MgCd2S2Se (P3m1)
functional: PET-OMAD-S (machine-learned potential)
energy of formation: -0.84 eV per atom

CoNi3Ge2Si2 (Pm, no. 6)
functional: PBEsol
energy of formation: -0.48 eV per atom

RuCoNiSi6 (P3m1)
functional: PBEsol
remark: doubtful: it includes the strain energy of another functional's geometry
energy of formation: -0.46 eV per atom

Ni3Cu (P-6m2, no. 187)
functional: PBE
remark: doubtful: it includes the strain energy of another functional's geometry
energy of formation: 0.05 eV per atom

Li3Ti2Zn3 (P4mm, no. 99)
functional: PBE
energy of formation: 0.08 eV per atom

ScInN2 (R-3m, no. 166)
functional: r2SCAN
remark: doubtful: it includes the strain energy of another functional's geometry
energy of formation: -1.03 eV per atom

ZrNiC2 (Pnma, no. 62)
functional: PBE
energy of formation: 0.13 eV per atom

VHI (P63/mmc, no. 194)
functional: LDA
remark: doubtful: it includes the strain energy of another functional's geometry
energy of formation: 0.16 eV per atom

LuEu2Ge3 (Fddd, no. 70)
functional: PBE+U
energy of formation: -0.40 eV per atom

WMoAl10 (P312, no. 149)
functional: PBE
remark: doubtful: it includes the strain energy of another functional's geometry
energy of formation: -0.19 eV per atom

RbNa2Ni2F7 (I4/mmm, no. 139)
functional: PBE+U
energy of formation: -2.66 eV per atom

Ba2GeVS6 (P-3m1, no. 164)
functional: PBEsol
energy of formation: -1.21 eV per atom

cesium metaarsenite (P63/mmc, no. 194)
functional: MACE-MPA-0 (machine-learned potential)
energy of formation: -0.97 eV per atom

GaAl2B3P6 (P3m1, no. 156)
functional: r2SCAN
energy of formation: -0.28 eV per atom

Al3Ga2P3As2 (R3m, no. 160)
functional: PBEsol
energy of formation: -0.45 eV per atom

tetragonal lead tin fluoride
functional: r2SCAN
remark: doubtful: it includes the strain energy of another functional's geometry
energy of formation: -2.47 eV per atom